DFT results

Crystal; System; Functional; Remark; Vertical trap level above EV of Al0.25Ga0.75N, charge state -1 → -2 [eV]; E_relax after vertical transition (-1 → -2) [eV]; Vertical trap level above EV of Al0.25Ga0.75N, charge state -2 → -1 [eV]; E_relax after vertical transition (-2 → -1) [eV]; Configuration-coordinate difference ΔQ between the -1 and -2 charge states [amu^½ Å]
Ga vacancy near the Si3N4/Al0.25Ga0.75N interface, polar faces; Al0.25Ga0.75N side of interface 1 (metal face (0001), against Si3N4), 0.7 Å deep, coordinated by 4 N; HSE06; "one site in one model; this method missed its lab check"; 3.04; 0.76; 1.59; 0.69; 2.0